Simulation summary

Task: estimate the r²SCAN result for Ni$_{4}$PdPt (P4/mmm, #123).
Answer: mean atomic volume 12.2 Å³/atom

Task: estimate the r²SCAN result for FeCo$_{2}$Rh$_{2}$ (100) (P4/m, #83).
Answer: work function φ 4.37 eV

Q: What does r²SCAN give for YMgScZrO$_{6}$ (R3, #146)?
A: The enthalpy of formation is -3.59 eV per atom.

Task: estimate the GGA-PBEsol result for Li7Sc8Cu8BeGa6Al (R3m).
Answer: mass per unit volume 5.03 g/cm³, energy relative to competing phases 33 meV atom⁻¹ and DOS at the Fermi level 0.30 per eV per atom

Q: What does r²SCAN give for the (001) surface of CrRu4Ga2Al (P4/mmm)?
A: The surface energy σ is 2.60 J m-2.

Q: What does a learned potential, on a structure that the potential relaxed and DFT didn't give for BaZnSbTe4 (C2/m)?
A: The volume of the MLFF-optimized structure without DFT optimization is 38.97 Å³/atom, the E$_{f}$ (MLIP energy and geometry, not DFT-relaxed) is -0.666 eV per atom and the energy relative to competing phases from a machine-learning potential, on a geometry optimized with the potential but not with DFT is 159 meV atom⁻¹.

Task: estimate the PBEsol+DMFT at 600 K with a fixed double counting, paramagnetic result for Ni2N (P4/mmm) (double counting: fixed, bands: pbesol, kelvin: 600).
Answer: band gap of the paramagnetic state from DMFT 0.0 eV, m*/m$_{DFT}$ from DMFT 1.46, DMFT electronic specific heat coefficient per formula unit 8.0 mJ/(mol K²), DMFT long-time local moment along one axis in the paramagnetic state, maximum over sites 0.16 Bohr magnetons and largest instantaneous local magnetic moment along one axis from DMFT 1.10 Bohr magnetons

Task: estimate the r²SCAN result for W$_{2}$MnB$_{2}$ (P4/mbm, #127).
Answer: incompressibility 313 GPa

Task: estimate the r²SCAN+U result for CuCdO$_{2}$ (Cmme, #67).
Answer: magnetization M 0.00 μB/atom

Task: estimate the r²SCAN result for CaTiVCoCu (P3m1, #156) (remark: the magnetic order is undecided).
Answer: maximum atomic magnetic moment μ$_{max}$ 1.38 Bohr magnetons, magnetic polarization J 0.08 T and abs((N_↑ − N_↓)/(N_↑ + N_↓)) at E$_{F}$ 24 %

Task: estimate the r²SCAN+U+rVV10 result for NiSb3O6 (P-3).
Answer: mean atomic volume 16.6 Å³/atom

Q: What does AFQMC on cohesion (with the RPA's size correction) give for Zn$_{2}$AsN$_{3}$ (Imm2, #44)?
A: The AFQMC cohesive energy is 3.48 eV per atom and the relative correlation contribution to the cohesive energy is 62 %.

Task: estimate the r²SCAN+rVV10 result for Sb$_{3}$S$_{4}$ (Pnma, #62).
Answer: mean atomic volume 26.4 Å³/atom

Q: What does r²SCAN+rVV10 give for CrZn$_{3}$P$_{4}$ (Pca2$_{1}$, #29)?
A: The calculated energy gap is 0.00 eV.

Q: What does r²SCAN give for Mn$_{3}$NiCu$_{2}$ (P4$_{2}$/mmc, #131)?
A: The stabilization energy of the best altermagnetic state over the best non-altermagnetic state is -92.1 meV per magnetic atom.

Q: What does r²SCAN give for Cr$_{2}$MnGe (P-42m, #111) (remark: the magnetic order is undecided)?
A: The magnetization M is 0.06 μB/atom.